Calculations on Cs2CaTe2 [Cmc21] with r2SCAN+rVV10 yield a net spin moment of 0.0 μB per atom.
Calculations on TaBeB [P63/mmc] with r2SCAN yield a net spin moment of 0.0 μB per atom.
Calculations on Li2CdZn2Ge3P4S4 [No. 81] with HSE06 yield a net spin moment of 0.0 μB per atom.
Calculations on rutile-type zirconia [No. 136] with PBEsol yield a net spin moment of 0.0 μB per atom.
Calculations on Sr2Al2TiGeO6(BO3)2 [No. 148] with r2SCAN yield a net spin moment of 0.0 μB per atom.
Calculations on chalcopyrite beryllium silicon nitride [No. 122] with r2SCANh yield a net spin moment of 0.0 μB per atom.
Calculations on ScGeSe [No. 129] with PBEsol yield a net spin moment of 0.0 μB per atom.
Calculations on La2MgZrS6 [No. 14] with r2SCAN+rVV10 yield a net spin moment of 0.0 μB per atom.
Calculations on ZnAl [No. 194] with r2SCAN yield a net spin moment of 0.0 μB per atom.
With r2SCAN, we obtain for HfNbAs [Pnma] a net spin moment of 0.0 μB per atom.
With r2SCAN, we obtain for Tb3PSe2 [No. 71] (remark: 4f moments left out) a net spin moment of 0.0 μB per atom.
Calculations on SrCa4Ir [No. 15] with r2SCAN yield a net spin moment of 0.0 μB per atom.
With r2SCAN, we obtain for ZnGaON [No. 26] a net spin moment of 0.0 μB per atom.
With PBEsol, we obtain for MgCuGe [No. 129] a net spin moment of 0.0 μB per atom.
With r2SCAN, we obtain for LaNiSb2 [No. 129] a net spin moment of 0.0 μB per atom.
Calculations on hexagonal close-packed molybdenum with r2SCAN yield a net spin moment of 0.0 μB per atom.